First-principles data

formula; system; method; remark; result
initially bare Nb(110), after adsorbing 3.3 N per nm²; removal of one surface atom as Nb(g), 0.92 nm² cell; RPBE//r²SCAN+rVV10; "not checked against measurements; an upper bound"; minimum removal energy over the sites sampled, any ligands coming from the surface 7.40 eV
OH-covered a-SiO2 with 4.1 OH sites per nm²; "reaction O-H* + (O)2Ta(NMe2)3* → (O)3Ta(NMe2)2* + HNMe2 (later ligand exchange; following O-H* + Ta(NMe2)5 → O-Ta(NMe2)4* + HNMe2 and then O-H* + O-Ta(NMe2)4* → (O)2Ta(NMe2)3* + HNMe2; the grafted Ta is bonded to two O of the surface), periodic cell with a 1.45 nm² cross section"; RPBE//r²SCAN+rVV10; "not checked against measurements; one patch of a glass that a learned potential made"; "E(separated products) − E(initial state) -0.66 eV; ΔE to the adsorbed products (before desorption) -0.25 eV; gaseous product desorption energy -0.41 eV"